Simulation summary

At the r2SCAN meta-GGA level, the (100) surface of Ti2Pt (I4/mmm) (11.0 Å film) shows an E_surf of 2.40 J m-2.
According to DFT (PBEsol), SrIr2In2 (I4/mmm) (remark: without LO-TO splitting) has a highest phonon wavenumber at q = 0 (without LO–TO splitting) of 212 cm^-1.
According to GAM, Co2NiCuAl4 (Amm2) has an average DOS within approximately ±0.4 eV of the Fermi level of 0.549 states/eV per atom.
At the r2SCAN meta-GGA level, V5MoMn4(101) (P4/mmm) (film thickness 8.5 Å) shows an average nearest-neighbor distance ⟨d_NN⟩ of 2.376 angstrom, a film thickness measured between the outermost atomic centers of 7.693 angstrom and a shortest interatomic contact of 2.272 angstrom.
At the r2SCAN meta-GGA level, Mg_Al in Ta2AlC MAX phase (P6_3/mmc) (1 in every 8 substituted) shows an average DOS within approximately ±0.4 eV of the Fermi level of 0.295 states/eV per atom.
At the B3PW91 level, Ti_Bi in BiCrS3 (P-1) (1 in every 6 substituted) shows a net spin magnetisation per cell of 19 μB and a max. atomic spin moment m_s of 3.156 μB.
At the DFT-LDA level, V_H⁰ in Li2SrAsH (Cmcm) (40-atom supercell, referenced to the pure elements) (remark: doubtful: it includes the strain energy of another functional's geometry) shows an energy of formation of 1.47 eV.
According to r2SCAN meta-GGA, a film, in (11-20) orientation, of YAu2In (approximately 9 Å thick, indexed in the ordered unit cell, with Pd on the outermost Au sites) has a WF of 3.93 eV.
According to HSE06 hybrid DFT, Hg2Al3GaSe4Te4 (C2) has a volume per atom of 29.5 Å³ per atom.
At the LAK level, ZrTiO4(010) (P2/c) (film thickness 10.2 Å) shows an ionization energy of 8.41 eV.
According to HSE06 hybrid DFT, the (10-10) surface of NbCrSi (P-62m) (5.7 Å film) (remark: doubtful: it includes the strain energy of another functional's geometry) has an E_surf of 2.24 J m-2.
According to r2SCAN+SOC, Sn_Ga in PtPdAgGa (P4mm) (1 in every 8 substituted) (remark: doubtful: it includes the strain energy of another functional's geometry) has a substitutional energy of 1.09 eV.